{"compound": "Mo1 S3 Se3 W2", "space_group": "Cm", "method": "GLLB-SC", "calculated smallest direct gap [eV]": 1.722}
{"compound": "Ge4 Pb3 Sn1", "space_group": "I-42m", "method": "r²SCAN", "density of states within about 0.4 eV of the Fermi level [states/eV per atom]": 0.122}
{"compound": "Al1 Cu1 O6 Sn2", "space_group": "R3", "method": "GGA-PBE", "density of states within about 0.4 eV of the Fermi level [states/eV per atom]": 0.143}
{"compound": "Al1 As6 Ga3 In2", "space_group": "P31m", "system": "(10-10) slab, 18.4 Å thick layer", "method": "HSE06@PBE", "electron affinity [eV]": 3.88}
{"compound": "In2Ga2AlAs5", "space_group": "Imm2", "system": "(100) surface, 4.1 Å film", "method": "GGA-PBE", "electron affinity [eV]": 3.61}
{"compound": "CuAu-ordered GaAlN2", "system": "sulfur substituting for nitrogen, 1/16 substitution", "method": "MACE-MPA-0 (machine-learned potential)", "substitution energy [eV]": 1.53}
{"compound": "PtPdSe4", "space_group": "P2/m", "system": "P substituting for Se (next to 1 Pd and 2 Pt), 1 in 16", "method": "DFT-LDA", "density of states within about 0.4 eV of the Fermi level [states/eV per atom]": 0.334}
{"compound": "N2 Sn1 Zn1", "space_group": "Pca21", "system": "(100) slab, 8.9 Å thick layer", "method": "GGA-PBE", "electron affinity [eV]": 4.84}